Calculated properties

| crystal | symmetry | method | cell volume per atom [Å3/atom] |
|---|---|---|---|
| silver oxide (Ag44O15) | P-42m, no. 111 | r2SCAN meta-GGA | 17.6 |